DFT results

Hg2 Mg3 Se3 Te2 (Cm, monoclinic) was studied in mTASK, where its strong-absorption edge at α = 10 × 10⁴ cm⁻¹ equals 2.599 eV, its reflectivity R(λ = 589 nm) equals 20.43 %, its n at 589 nm equals 2.631, its Im(ñ) at 589 nm equals 0.201, its n at 193 nm equals 2.519 and its Im(ñ) at 193 nm equals 0.405. Within HSE03, Mg8Sn2Se5STe4 (Pm) is found to have a strong-absorption edge at α = 10 × 10⁴ cm⁻¹ of 2.188 eV, a reflectivity R(λ = 589 nm) of 35.51 %, a n at 589 nm of 3.928, an Im(ñ) at 589 nm of 0.281, a n at 193 nm of 2.002 and an Im(ñ) at 193 nm of 2.165. Within HSE, Ag1 Sc1 Se1 Sr1 Te2 (Cmc2$_{1}$, orthorhombic) is found to have a strong-absorption edge at α = 10 × 10⁴ cm⁻¹ of 2.275 eV, a reflectivity R(λ = 589 nm) of 30.40 %, a n at 589 nm of 3.437, an Im(ñ) at 589 nm of 0.254, a n at 193 nm of 1.839 and an Im(ñ) at 193 nm of 1.901. Ag1 Cu1 Hg1 Se2 Si1 Te2 (Aem2, orthorhombic) was studied in r2SCANh, where its strong-absorption edge at α = 10 × 10⁴ cm⁻¹ equals 2.100 eV, its reflectivity R(λ = 589 nm) equals 34.21 %, its n at 589 nm equals 3.754, its Im(ñ) at 589 nm equals 0.476, its n at 193 nm equals 2.041 and its Im(ñ) at 193 nm equals 1.810. Within r2SCAN+rVV10, As2 Au4 Cs1 Rb1 (F222, orthorhombic) is found to have a strong-absorption edge at α = 10 × 10⁴ cm⁻¹ of 1.303 eV, a reflectivity R(λ = 589 nm) of 42.55 %, an Im(ñ) at 589 nm of 2.192, a n at 193 nm of 1.408 and an Im(ñ) at 193 nm of 1.093. Within HSE, InGa3Al2As2Sb4 (P1) is found to have a strong-absorption edge at α = 10 × 10⁴ cm⁻¹ of 2.088 eV, a reflectivity R(λ = 589 nm) of 38.53 %, a n at 589 nm of 4.212, an Im(ñ) at 589 nm of 0.492, a n at 193 nm of 1.126 and an Im(ñ) at 193 nm of 2.595. La2 O12 W3 (C2/c, monoclinic) was studied in LAK, where its strong-absorption edge at α = 10 × 10⁴ cm⁻¹ equals 4.661 eV, its reflectivity R(λ = 589 nm) equals 12.61 %, its n at 589 nm equals 2.101, its Im(ñ) at 589 nm equals 0.000, its n at 193 nm equals 2.184 and its Im(ñ) at 193 nm equals 1.135. Al3 Ga1 Mg2 O8 (R3m, rhombohedral) was studied in GGA-PBEsol, where its strong-absorption edge at α = 10 × 10⁴ cm⁻¹ equals 4.966 eV, its reflectivity R(λ = 589 nm) equals 9.106 %, its n at 589 nm equals 1.864, its Im(ñ) at 589 nm equals 0.000, its n at 193 nm equals 2.042 and its Im(ñ) at 193 nm equals 0.294. Within TASK, O2 Si1 (Ibam, orthorhombic) is found to have a strong-absorption edge at α = 10 × 10⁴ cm⁻¹ of 10.72 eV, a reflectivity R(λ = 589 nm) of 3.276 %, a n at 589 nm of 1.442, an Im(ñ) at 589 nm of 0.000, a n at 193 nm of 1.508 and an Im(ñ) at 193 nm of 0.000. As measured, O2 Si1 (amorphous) has a refractive index of 1.46 (infrared). As4 Mg1 (P2$_{1}$/c, monoclinic) was studied in evGW0@r2SCAN, where its strong-absorption edge at α = 10 × 10⁴ cm⁻¹ equals 2.122 eV, its reflectivity R(λ = 589 nm) equals 35.67 %, its n at 589 nm equals 3.909, its Im(ñ) at 589 nm equals 0.457, its n at 193 nm equals 1.643 and its Im(ñ) at 193 nm equals 2.585. Within B3LYP, Se3 Sr1 (P$\bar{4}$2$_{1}$m, tetragonal) is found to have a strong-absorption edge at α = 10 × 10⁴ cm⁻¹ of 3.161 eV, a reflectivity R(λ = 589 nm) of 23.78 %, a n at 589 nm of 2.904, an Im(ñ) at 589 nm of 0.000, a n at 193 nm of 2.096 and an Im(ñ) at 193 nm of 1.504. Within PBE0, Th2Tl2Au2SeS5 (Amm2) is found to have a strong-absorption edge at α = 10 × 10⁴ cm⁻¹ of 3.604 eV, a reflectivity R(λ = 589 nm) of 24.09 %, a n at 589 nm of 2.928, an Im(ñ) at 589 nm of 0.000, a n at 193 nm of 2.406 and an Im(ñ) at 193 nm of 2.138. Al2 Ba1 O4 (P2$_{1}$/m, monoclinic) was studied in r²SCAN, where its strong-absorption edge at α = 10 × 10⁴ cm⁻¹ equals 5.353 eV, its reflectivity R(λ = 589 nm) equals 9.163 %, its n at 589 nm equals 1.868, its Im(ñ) at 589 nm equals 0.000, its n at 193 nm equals 2.102 and its Im(ñ) at 193 nm equals 0.280. Measurements on Al2 Ba1 O4 (P63) find a refractive index of 1.683 (at 589 nm). Within DD-r2SCANH, Cd1 Li8 N4 Zn1 (P2/m, monoclinic) is found to have a strong-absorption edge at α = 10 × 10⁴ cm⁻¹ of 3.395 eV, a reflectivity R(λ = 589 nm) of 18.56 %, a n at 589 nm of 2.514, an Im(ñ) at 589 nm of 0.000, a n at 193 nm of 2.180 and an Im(ñ) at 193 nm of 1.560. Within r²SCAN, neutral interstitial Ne in Na2 Nb1 O4 Tl1 (I$\bar{4}$2m, tetragonal) (supercell of 32 atoms) is found to have a strong-absorption edge at α = 10 × 10⁴ cm⁻¹ of 4.095 eV, a reflectivity R(λ = 589 nm) of 11.97 %, a n at 589 nm of 2.058, an Im(ñ) at 589 nm of 0.000, a n at 193 nm of 2.367 and an Im(ñ) at 193 nm of 1.189. Nb2 O8 Sc1 Y1 (I$\bar{4}$, tetragonal) was studied in HSE, where its strong-absorption edge at α = 10 × 10⁴ cm⁻¹ equals 5.588 eV, its reflectivity R(λ = 589 nm) equals 13.76 %, its n at 589 nm equals 2.179, its Im(ñ) at 589 nm equals 0.000, its n at 193 nm equals 2.872 and its Im(ñ) at 193 nm equals 0.881. Within HSE, Ga2 Nb1 O10 Sr2 Ta1 (P$\bar{1}$, triclinic) is found to have a strong-absorption edge at α = 10 × 10⁴ cm⁻¹ of 5.613 eV, a reflectivity R(λ = 589 nm) of 9.954 %, a n at 589 nm of 1.922, an Im(ñ) at 589 nm of 0.000, a n at 193 nm of 2.254 and an Im(ñ) at 193 nm of 1.025. Within r²SCAN, CsHg2TlTeSe3 (P1) is found to have a strong-absorption edge at α = 10 × 10⁴ cm⁻¹ of 2.052 eV, a reflectivity R(λ = 589 nm) of 32.09 %, a n at 589 nm of 3.492, an Im(ñ) at 589 nm of 0.624, a n at 193 nm of 1.693 and an Im(ñ) at 193 nm of 1.374. Within r²SCAN, F4 H2 Sr1 (Fddd, orthorhombic) is found to have a strong-absorption edge at α = 10 × 10⁴ cm⁻¹ of 9.312 eV, a reflectivity R(λ = 589 nm) of 2.707 %, a n at 589 nm of 1.394, an Im(ñ) at 589 nm of 0.000, a n at 193 nm of 1.464 and an Im(ñ) at 193 nm of 0.000. O6 Pb1 Sn1 Ti2 (I4mm, tetragonal) was studied in GW (G0W0 from HSE06), where its strong-absorption edge at α = 10 × 10⁴ cm⁻¹ equals 3.935 eV, its reflectivity R(λ = 589 nm) equals 16.88 %, its n at 589 nm equals 2.395, its Im(ñ) at 589 nm equals 0.000, its n at 193 nm equals 2.940 and its Im(ñ) at 193 nm equals 1.038. Hf2 In4 O12 Sn1 (P1, triclinic) was studied in r2SCAN+rVV10, where its strong-absorption edge at α = 10 × 10⁴ cm⁻¹ equals 4.211 eV, its reflectivity R(λ = 589 nm) equals 12.98 %, its n at 589 nm equals 2.126, its Im(ñ) at 589 nm equals 0.000, its n at 193 nm equals 2.350 and its Im(ñ) at 193 nm equals 0.750. Ag2B2SSe3 (P1) was studied in GGA-PBEsol, where its strong-absorption edge at α = 10 × 10⁴ cm⁻¹ equals 2.519 eV, its reflectivity R(λ = 589 nm) equals 32.62 %, its n at 589 nm equals 3.662, its Im(ñ) at 589 nm equals 0.061, its n at 193 nm equals 2.082 and its Im(ñ) at 193 nm equals 1.899. Within GGA-PBEsol, NaCl-type MgTe is found to have a strong-absorption edge at α = 10 × 10⁴ cm⁻¹ of 2.453 eV, a reflectivity R(λ = 589 nm) of 33.42 %, a n at 589 nm of 3.740, an Im(ñ) at 589 nm of 0.030, a n at 193 nm of 1.241 and an Im(ñ) at 193 nm of 2.752. ordered Sb$_{2}$Se$_{0.5}$Te$_{2.5}$ (P2/m, monoclinic) was studied in HLE16, where its strong-absorption edge at α = 10 × 10⁴ cm⁻¹ equals 1.105 eV, its reflectivity R(λ = 589 nm) equals 65.92 %, its n at 589 nm equals 5.587, its Im(ñ) at 589 nm equals 4.711, its n at 193 nm equals 1.001 and its Im(ñ) at 193 nm equals 0.809. Within r2SCAN+D3(BJ), In2Ga2TeS5 (Cm) is found to have a strong-absorption edge at α = 10 × 10⁴ cm⁻¹ of 2.800 eV, a reflectivity R(λ = 589 nm) of 25.06 %, a n at 589 nm of 2.999, an Im(ñ) at 589 nm of 0.119, a n at 193 nm of 2.284 and an Im(ñ) at 193 nm of 2.103. Within HSE, O8 Se1 Sr1 V2 (C2/m, monoclinic) is found to have a strong-absorption edge at α = 10 × 10⁴ cm⁻¹ of 3.193 eV, a reflectivity R(λ = 589 nm) of 16.74 %, a n at 589 nm of 2.385, an Im(ñ) at 589 nm of 0.000, a n at 193 nm of 2.300 and an Im(ñ) at 193 nm of 1.192. Within M06-HF, CuGaTeS (Cc) is found to have a strong-absorption edge at α = 10 × 10⁴ cm⁻¹ of 7.380 eV, a reflectivity R(λ = 589 nm) of 13.71 %, a n at 589 nm of 2.176, an Im(ñ) at 589 nm of 0.000, a n at 193 nm of 2.617 and an Im(ñ) at 193 nm of 0.000. Within r²SCAN, O6 Te1 W1 (R$\bar{3}$, rhombohedral) is found to have a strong-absorption edge at α = 10 × 10⁴ cm⁻¹ of 3.244 eV, a reflectivity R(λ = 589 nm) of 18.97 %, a n at 589 nm of 2.543, an Im(ñ) at 589 nm of 0.000, a n at 193 nm of 1.283 and an Im(ñ) at 193 nm of 1.259. Al2 Cu4 Ga1 In1 S8 (Amm2, orthorhombic) was studied in r²SCAN, where its strong-absorption edge at α = 10 × 10⁴ cm⁻¹ equals 2.793 eV, its reflectivity R(λ = 589 nm) equals 23.59 %, its n at 589 nm equals 2.870, its Im(ñ) at 589 nm equals 0.217, its n at 193 nm equals 2.331 and its Im(ñ) at 193 nm equals 1.541. Within LAK, Al3Ga5C6 (Pm) is found to have a strong-absorption edge at α = 10 × 10⁴ cm⁻¹ of 3.365 eV, a reflectivity R(λ = 589 nm) of 25.66 %, a n at 589 nm of 3.054, an Im(ñ) at 589 nm of 0.010, a n at 193 nm of 2.405 and an Im(ñ) at 193 nm of 2.003. Within r²SCAN, HgZn4SSe4 (F222) is found to have a strong-absorption edge at α = 10 × 10⁴ cm⁻¹ of 2.331 eV, a reflectivity R(λ = 589 nm) of 23.77 %, a n at 589 nm of 2.869, an Im(ñ) at 589 nm of 0.295, a n at 193 nm of 2.080 and an Im(ñ) at 193 nm of 2.096. Within GGA-PBEsol, Bi1 Mo4 N12 Y3 (C2, monoclinic) is found to have a strong-absorption edge at α = 10 × 10⁴ cm⁻¹ of 1.853 eV, a reflectivity R(λ = 589 nm) of 35.48 %, a n at 589 nm of 3.751, an Im(ñ) at 589 nm of 0.827, a n at 193 nm of 2.063 and an Im(ñ) at 193 nm of 1.987.